Calculated properties

r2SCAN on r2SCAN+rVV10 geometries gives a Hf atom (bonded to 3 N and 5 C) of intact adsorbed HfCp(NMe2)3 on uncovered (110) face of molybdenum (surface concentration Γ = 0.89 nm⁻²) a Bader charge of Hf (ground state) of 2.06 e, a Bader charge of Hf (with the core hole, counting its charge) of 1.69 e and an adsorbate's gain of Bader electrons with the core hole (which overstates the charge transfer) of 1.13. r²SCAN gives an extra Cu atom in amorphous W4N (relaxed from the largest voids, mean over sites) (remark: a learned potential made the glass) a Bader charge of Cu (at the easiest hop's saddle) of -0.29 e, a Bader volume of Cu (at the easiest hop's saddle) of 12.6 Å³, a magnetic moment of Cu (at the easiest hop's saddle) of 0.0 μB and a distance from Cu to its nearest atom (at the easiest hop's saddle) of 2.10 Å. B3LYP-D4/C-PCM with no outer waters predicts that aqueous [Ge(H3SiO4)(OH)4]⁻ (trigonal bipyramidal, singlet, ligand bound by 1 O, protonated at O ×3; ligand, in any protonation state: silicate) has a O-H bond length of the most positive H of 0.968 Å, a zero-point energy of 271.5 kJ/mol and a coordination number of Ge of 5. r2SCAN-D4//ωB97X-D3(BJ) gives the gas-phase dissociative ionization e⁻ + SiCpF → SiCp + F⁺ + 2 e⁻ (remark: not checked against measurements) a thermochemical threshold energy at 0 K of 23.71 eV. r²SCAN gives an O atom (bonded to 2 Ga and 1 Zn; 3.49 Å from the defect) at interstitial H (charge +1; as a hydroxyl; nearest metals In at 2.3 Å, Zn at 2.4 Å, Zn at 2.4 Å, Ga at 2.7 Å and In at 2.8 Å) in a-InGaZnO4 obtained at a quenching rate of 3 K ps⁻¹ (remark: not checked against measurements; a learned potential made the glass; includes a lasting rearrangement of the glass; without the cell's charged background, about 0.2 eV higher per unit of positive charge; with the core hole its sign may differ) an initial-state O 1s binding-energy shift (relative to its element's mean in the defect-free film) of 0.25 eV and an initial-state O 1s binding-energy shift (relative to the same atom without the defect) of 0.02 eV. a collision-limit estimate on ωB97M(2)//PBE0-D3(BJ) gives the gas-phase reaction BiEt3 → BiEt2 + Et (remark: not checked against measurements) a log10 of an upper bound on the high-pressure rate constant in s⁻¹ (200 °C) of -2.6, a log10 of an upper bound on the high-pressure rate constant in s⁻¹ (300 °C) of 1.4 and a log10 of an upper bound on the high-pressure rate constant in s⁻¹ (400 °C) of 4.2. ωB97X-D3(BJ) predicts that gaseous Ni(OH)2⁺ (quartet, cation of: dihydroxonickel) has a Ni-O distance (center to ligand) of 1.692 Å and a O-Ni-O angle of 171 degrees. scalar-relativistic r2SCAN predicts that the Al–Ta pair (neutral atoms, isolated) (lowest electronic state found, unrestricted calculation) has a net number of unpaired spins (0.6 Å apart) of 2, a net number of unpaired spins (0.7 Å apart) of 2, a net number of unpaired spins (0.8 Å apart) of 2, a net number of unpaired spins (0.9 Å apart) of 2, a net number of unpaired spins (1 Å apart) of 2 and a net number of unpaired spins (1.1 Å apart) of 2. r2SCAN+rVV10 gives trimethylamine adsorbed on a-HfO2 slab with 6.7 surface OH per nm² (supercell area of 1.19 nm²) (remark: one patch of a glass that a learned potential made) a change in the cell's dipole moment on adsorption (positive if its positive end points outward) of 0.26 e Å, a zero-point correction to the adsorption energy of 0.09 eV and a harmonic entropy of adsorption (250 °C, 1 bar) of -171 J/(mol K). PBEsol on r2SCAN geometries predicts that vacancy-mediated migration of silicon in Os (P63/mmc, No. 194) (Os-site substitutional–vacancy pair, vacancy also on the Os site) (remark: the same calculation in r2SCAN missed its lab check on differences between solutes) has an activation energy of diffusion with equilibrium vacancies of 5.61 eV and an activation energy of diffusion at a fixed vacancy concentration of 2.13 eV. r2SCAN+rVV10 gives the reaction O-[C8H11O2Si]* + HfCl4 → O-HfCl3* + [C8H11O2Si]Cl at a full inhibitor layer of trimethoxy(phenyl)silane (bound by SiPh(OMe)3 + H* → SiC8H11O2* + CH4O; 2.1 per nm²), less one molecule per cell, on a-SiO2 slab with 4.1 surface OH per nm² (supercell area of 1.45 nm²) (remark: not checked against measurements; one patch of a glass that a learned potential made; the reference layer relaxed to a lower form; the slab has a lower form) a transition-state energy (relative to the separated reactants) of 0.99 eV, an activation barrier (from the adsorbed state) of 2.34 eV, a reaction energy (from the separated reactants to the adsorbed products) of 0.08 eV and a reaction energy (from the separated reactants to the separated products) of 1.17 eV. CCSD(T)//ωB97X-D3(BJ) gives the gas-phase dissociative ionization e⁻ + ZrCl2Br → ZrCl2 + Br⁺ + 2 e⁻ (remark: not checked against measurements) a thermochemical threshold energy at 0 K of 16.28 eV. r²SCAN predicts that an O atom (bonded to 3 Ga; to 2 Ga without the defect; 2.62 Å from the defect) at an O vacancy holding one H (charge +1; as H on metal; the missing O was bonded to 3 Ga; nearest metals Ga at 1.8 Å, Ga at 2.0 Å, Ga at 2.0 Å, Zn at 3.2 Å and Ga at 3.4 Å) in amorphous Ga-Zn oxide (Ga:Zn = 5:1) (remark: not checked against measurements; a learned potential made the glass; includes a lasting rearrangement of the glass; without the cell's charged background, about 0.2 eV higher per unit of positive charge; with the core hole its sign may differ) has an initial-state O 1s binding-energy shift (relative to its element's mean in the defect-free film) of 0.09 eV and an initial-state O 1s binding-energy shift (relative to the same atom without the defect) of 1.17 eV. PBE0-D3(BJ)/SMD//B3LYP-D4 predicts that the aqueous cleavage of the Hf-O bond of Hf(OH)3-OHf(OH)3 (a cluster model of HfO2) by OH⁻ (4 further explicit waters, etchant at 1 mol/L, hydrolysis) (remark: this method missed its lab check; the change with temperature is unreliable; the metal has fewer neighbors than in many solids, so may react far more easily than its film; the metal may hold too few waters; ωB97M-V's barriers on metals are below measured ones; forms with a further bridge, which can be much lower, were left out) has a log10 of the Eyring rate per bond in s⁻¹ (80 °C, 1 mol/L of etchant) of 6.0. rev-vdW-DF2//r2SCAN+rVV10 predicts that the reaction H2S(g) → SH* + H* (dissociative adsorption) at the two atoms of one dimer (bare As and bare As) on clean GaAs(001)-c(4×4)β (the dimer is the middle one of its block, 1.28 nm² cell) (remark: not checked against measurements) has an adsorption energy before reaction (negative if bound) of -0.19 eV and a reaction energy (from the separated reactants to the product) of 0.80 eV. LAK + Landauer transport gives C in an interstitial site of the Σ3 (112)[1-10] symmetric tilt boundary of CsCl-type RuAl (number of solute atoms per unit GB area = 4.59 nm⁻²) (remark: the same calculation in r2SCAN missed its lab check on pure metals' clean boundaries) a specific resistance added to the clean boundary's of 1.35 fΩ m², a specific resistance of 2.04 fΩ m², a mean electron reflection probability of 73.6 % and a Landauer conductance per area of 0.3601 ×10¹⁵ S/m². HSE predicts that a Ta_Mg center in rutile MgF2 (remark: spin-orbit coupling matters here, and is left out; less sure for a partly filled d or f shell; the host's gap may be too narrow) has a transition level above valence band (+3/+2) of 3.08 eV, a transition level below conduction band (+3/+2) of 6.39 eV, a transition level above valence band (+2/+1) of 5.12 eV, a transition level below conduction band (+2/+1) of 4.34 eV, a transition level above valence band (+1/0) of 7.34 eV and a transition level below conduction band (+1/0) of 2.12 eV. rev-vdW-DF2 gives inward transport of atomic carbon at the NiSi2 (111) facet terminated by silicon (C at 2.0 at./nm², from its strongest binding site on the surface to its strongest within 2.58 Å below it) (remark: not checked against measurements) an overall barrier (without zero-point energy) of 0.77 eV, a zero-point correction to the barrier of -0.02 eV and a rate prefactor (300 °C) of 8.1e+12 s⁻¹. HSE gives a Si_S center in 2H-WS2 (remark: may be too deep) an emission width at 300 K (hole capture at charge -2) of 0.23 eV. PBEsol on r2SCAN+rVV10 geometries predicts that O substituting for N at the 180° domain wall on (21-30) in wurtzite AlN (inversion domain boundary (IDB*) stepping via migration of its kinks, kink spacing 2½ cells, -2% biaxial strain normal to the polar axis, q = +1, 81 Å² of wall per defect) (remark: not checked against measurements) has a barrier for the same area of wall without the defect of 1.161 eV. transition-state theory on optB88-vdW//r2SCAN+rVV10 gives MoCl5 adsorbed on a full inhibitor layer of bis(dimethylamino)dimethylsilane (bound by SiMe2(NMe2)2 + H* → SiC4H12N* + C2H7N; 1.4 per nm²) on OH-covered Cu2O(100) (5.6 bridging OH per nm²), a model for native Cu oxide (supercell area of 1.43 nm²) (remark: not checked against measurements; with estimated vibrations) a Arrhenius activation energy of molecular desorption (400 °C) of 1.78 eV, a log10 of the rate constant of molecular desorption in s⁻¹ (250 °C) of -0.3, a log10 of the rate constant of molecular desorption in s⁻¹ (400 °C) of 3.6 and a log10 of the rate constant of molecular desorption in s⁻¹ (550 °C) of 6.0. RPBE on r2SCAN geometries gives substitutional Ag on the Ru site in amorphous Ru80P20 (site average) (remark: not checked against measurements; a learned potential made the glass) a substitution energy (against bulk Ag and bulk Ru) of 1.21 eV. PW6B95-D3(BJ)//ωB97X-D3(BJ) predicts that the reactant complex of the gas-phase abstraction Ru(CH2CHCHCH2)(PhEt) + Cl → Ru(cyclo[C(CH2CH2)CHCHCHCHCH])(CH2CHCHCH2) + HCl (doublet; PhEt: ethylbenzene) (remark: not checked against measurements) has an enthalpy at 298 K relative to the separated reactants of -170.6 kJ/mol. PBE0-D3(BJ) gives the gas-phase reaction Sc(N(CH3)2)3 → Sc(N(CH3)2)2 + N(CH3)2 (remark: not checked against measurements) a reaction enthalpy at 298 K of 346.4 kJ/mol and a reaction entropy at 298 K and 1 bar of 193 J/(mol K). RPBE//PBE0-D3(BJ) gives the gas-phase reaction cyclo[C(CH3)CH2CH2CHCHCH] → cyclo[C(CH3)CH2CHCHCHCH] + H a reaction enthalpy at 298 K of 279.3 kJ/mol. HSE gives the Ga_In–V_In complex in bixbyite In2O3 (Ia-3, No. 206) (charge 0, spin 1/2, on the In site with 6 O at a mean 2.19 Å and the In site with 6 O at a mean 2.19 Å, about C1 symmetry, nucleus: O with 1 O at 1.31 Å and 2 In at 2.44 to 2.47 Å, 1.31 Å from the atom with the most spin) a principal ¹⁷O hyperfine value (smallest in size) of 30.8 MHz, a principal ¹⁷O hyperfine value (middle in size) of 36.1 MHz, a principal ¹⁷O hyperfine value (largest in size) of -211 MHz and a core-polarization part of the isotropic ¹⁷O hyperfine coupling of 67.8 MHz. HSE06 ΔSCF predicts that an O atom (bonded to 2 Si at 1.61 to 1.64 Å with an angle of 161°; 3.1 Å from the defect's centre; 0.7 Å into the amorphous SiO2 from the interface) at a Si dangling bond (backed by three Si, a centre of the Pb family) (charge 0; spin moment 1 μB; 0.8 Å into the Si from the interface) in a stack of SiO2/Si(110) system with nitrogen incorporation (remark: atoms' shifts narrowly missed their lab check; one small model of the interface; the mean of any spin-split line) has a core-level O 1s binding-energy shift (relative to the mean line inside the amorphous SiO2 without the defect) of -0.87 eV. HSE06 on r2SCAN geometries predicts that an O atom (neighbours Ga at 1.86 Å (which has 4 O), In at 2.12 Å (5 O), In at 2.13 Å (5 O); 2.89 Å from the defect) at an O vacancy (charge +1; the missing O was bonded to 2 In and 2 Zn; nearest metals Zn at 1.8 Å, In at 2.2 Å, In at 2.5 Å, Zn at 2.6 Å and Ga at 3.3 Å) in non-crystalline In–Ga–Zn oxide with [In]:[Ga]:[Zn] = 1:1:2 (remark: a learned potential made the glass; this form is never the stable one in HSE06) has a net s spin on the atom (in its PAW sphere) of 0.010 electrons and a net p spin on the atom (in its PAW sphere) of 0.064 electrons. ωB97M-V/SMD//B3LYP-D4 gives the second transition state in the aqueous oxidation of the Ge-Ge bond of GeH2F-GeH3 (a cluster model of germanium) by peracetic acid (3 further explicit waters, etchant at 1 mol/L, multistep oxidation; at this point: Ge-O forms, Ge-Ge breaks, O-O breaks and 2 H transfers) (remark: probably too high, as this functional overestimates saddles with a long O-O bond) a Ge-Ge Wiberg bond order (bond to the leaving group) of 0.67, an intrinsic atomic orbital charge on the central Ge of 0.86 e and an intrinsic atomic orbital charge on the leaving Ge of 0.30 e. harmonic transition-state theory on optB88-vdW//rev-vdW-DF2 gives cyclo[CH2CH2CH2CHCH]* → cyclo[CH2CH2CHCHCH]* + H* on the Si-terminated (10-12) surface of TaSi2 (remark: the same calculation in rev-vdW-DF2 missed its lab check on barriers) a log10 of the forward rate constant in s⁻¹ (200 °C) of 6.3, a log10 of the forward rate constant in s⁻¹ (300 °C) of 7.5, a log10 of the forward rate constant in s⁻¹ (400 °C) of 8.4, a log10 of the backward rate constant in s⁻¹ (300 °C, per site at unit coverages) of 7.4 and a log10 of the reaction probability per collision from the gas (300 °C) of -1.9. rev-vdW-DF2//r2SCAN+rVV10 gives the reaction Ru(tmm)(CO)3 → C7H5O3Ru* + H* (by C-H scission; Ru(tmm)(CO)3 = tricarbonyl(trimethylenemethane)ruthenium) at a full inhibitor layer of bis(dimethylamino)dimethylsilane (bound by SiMe2(NMe2)2 → SiC6H17N2* + ½ H2; 1.9 per nm²) on clean (0001) facet of Ru (supercell area of 1.57 nm²) (remark: not checked against measurements; an unconfirmed saddle; the inhibitors move aside, over an unknown barrier) a transition-state energy (relative to the separated reactants) of 0.67 eV, an activation barrier (from the adsorbed state) of 1.07 eV and a shift of the transition-state energy by the inhibitor (inhibited less uninhibited surface, each at its best site) of 3.71 eV. r2SCAN ΔSCF on r2SCAN+rVV10 geometries predicts that a C atom (bonded to 3 H and Si) of gaseous trichloro(methyl)silane (SiMeCl3) (isolated gas-phase molecule) has a core-level C 1s binding energy (from the vacuum level, calibrated to one measured line) of 290.89 eV, a core-level C 1s binding-energy shift (relative to C bonded to 4 H in gaseous CH4) of 0.05 eV, an initial-state part of the C 1s shift (relative to C bonded to 4 H in gaseous CH4) of 0.92 eV and a final-state (screening) part of the C 1s shift (relative to C bonded to 4 H in gaseous CH4) of -0.87 eV.